Simulation summary

Compound	Space group	Theory	Remark	Excess enthalpy over a mechanical mixture of Pnma WPdSi and Pnma HfPdSi [meV per atom]
HfWPd2Si2	Pmn21	optB86b-vdW	doubtful: it includes the strain energy of another functional's geometry	-10.53